amorphous Si3N4 with 4.3 NH2 and 4.3 NH per nm², carrying the product of CoCp(CO)2 → Co(C5H5)(CO)* + CO, reaction Co(C5H5)(CO)* + H2 → CoH(CO)* + CpH, 1.16 nm² cell
functional: rev-vdW-DF2//r2SCAN+rVV10
remark: not checked against measurements; a spin crossing wasn't calculated; its edge-sharing tetrahedra may be unusually reactive; one patch of a glass that a learned potential made; the precursor's own reaction is doubtful; the reference surface relaxed to a lower form; the slab has a lower form
ETS relative to the separated reactants: 1.66 eV

TiN(100) (clean surface), reaction [C4H9S]* + GaMe3 → Me* + [C4H9S]GaMe2 (GaMe3 = trimethylgallium) at a full inhibitor layer of butanethiol (bound by BuSH → C4H9S* + ½ H2; 5.6 per nm²), less one molecule per cell,, surface cell area 1.78 nm²
functional: optB88-vdW//r2SCAN+rVV10
remark: not checked against measurements; from a constrained structure, not a true saddle; the products lie above the transition state; the reference layer relaxed to a lower form; the top may be a constrained point on the way into the layer
ETS relative to the separated reactants: 0.52 eV